First-principles data

HSE06 run on monoclinic hafnium oxide, defect pair of tungsten replacing hafnium and barium replacing hafnium, charge -1, spin 1/2, about C1 symmetry, nucleus: O with 1 W at 1.92 Å and 2 Hf at 2.09 to 2.19 Å, 1.92 Å from the atom with the most spin finished: isotropic ¹⁷O hyperfine constant A_iso = -3.38 MHz, electron–nuclear dipolar coupling constant T for ¹⁷O (A∥ = A_iso + 2T) = -9.49 MHz, ¹⁷O nuclear quadrupole coupling e²Qq/h = -2.15 MHz, η = 0.35, atomic spin population (Voronoi partitioning) = 0.064 electrons, integrated p spin density inside the atomic PAW sphere = 0.028 electrons
r²SCAN run on hexagonal molybdenum monocarbide (MoC) [P6̄m2, No. 187], platinum diffusing by the vacancy mechanism, replacing molybdenum, with a molybdenum-site vacancy as its partner (remark: this method missed its lab check) finished: Ea for diffusion at constant cv = 2.53 eV
PBE0-D3(BJ)/SMD//B3LYP-D4 run on aqueous reaction S(O)2(OH)(OOH) + H14Si9 (SMILES [SiH2]1[SiH]2[SiH2][SiH]3[SiH2][SiH]1[SiH2][SiH]3[SiH2]2) → H2SO4 + H14OSi9 (SMILES O[Si]12[SiH2][SiH]3[SiH2][SiH]([SiH2][SiH]1[SiH2]3)[SiH2]2), 1 M in pure H2O, no dissociation, no explicit solvent waters (remark: checked against only a few measurements) finished: ΔG_rxn at 25 °C = -411.1 kJ mol⁻¹
LAK + Landauer transport run on Sn replacing Ti at the (113) twin boundary of C54-type TiSi₂, 2.79 solute atoms per nm², with a the shortest axis and c the longest (remark: the same calculation in r2SCAN missed its lab check on pure metals' clean boundaries; may not be converged) finished: excess specific resistance relative to the clean boundary = 0.88 fΩ m², areal resistance = 2.54 fΩ m², average reflection probability R = 60.5 %, ballistic Landauer conductance per unit area = 0.2384 ×10¹⁵ S/m²